DFT results

ωB97M-V//ωB97X-D3(BJ) gives Br⁻ formation from gaseous TaClBr3 by electron-induced ion-pair dissociation, leaving TaClBr2⁺ (remark: not checked against measurements) a thermochemical threshold energy at 0 K of 7.87 eV.